Simulation summary

Calculations on a complex of a substitutional nitrogen impurity at the oxygen site and lithium in an interstitial position in monoclinic hafnia (charge -1, spin 1/2, on the O site with 4 Hf at a mean 2.20 Å, about C1 symmetry, nucleus: Hf with 6 O at 2.07 to 2.30 Å, 1 N at 2.16 Å and 1 Li at 2.68 Å, 3.34 Å from the atom with the most spin) with PBEsol on HSE06 geometries (remark: this charge is never the stable one) yield a Voronoi spin population of the atom of 0.106 electrons.
With PBEsol on HSE06 geometries, we obtain for Ge on Si's site next to Se on Si's site in diamond cubic Si (space group Fd-3m) (charge +1, spin 1/2, about C3v symmetry, nucleus: Si with 4 Si at 2.35 to 2.36 Å, 7.93 Å from the atom with the most spin, mean of 3 alike) (remark: probably depends on the cell's size) a Voronoi spin population of the atom of 0.009 electrons.
With r2SCAN on HSE06 geometries, we obtain for a substitutional silver impurity at the silicon site in 3C-silicon carbide (3C polytype, charge 0, spin 3/2, about Td symmetry, nucleus: Si with 4 C at 1.88 to 1.89 Å, 5.34 Å from the atom with the most spin, mean of 12 alike) a Voronoi spin population of the atom of -0.001 electrons.
With HSE06, we obtain for a complex of a substitutional nitrogen impurity at the oxygen site and a substitutional titanium impurity at the hafnium site in HZO (space group Pc) (polar orthorhombic phase, Hf and Zr in alternate (001) planes, charge 0, spin 1/2, on the O site with 2 Hf and 1 Zr at a mean 2.11 Å, about C1 symmetry, nucleus: Ti with 1 N at 1.94 Å and 6 O at 2.02 to 2.32 Å, part of the defect, 1.94 Å from the atom with the most spin) (remark: this charge is never the stable one) a Voronoi spin population of the atom of -0.018 electrons, a site-projected net spin of s character (PAW sphere) of -0.002 electrons, a site-projected net spin of p character (PAW sphere) of -0.002 electrons and a Nd↑ − Nd↓ in the atom's PAW sphere of -0.021 electrons.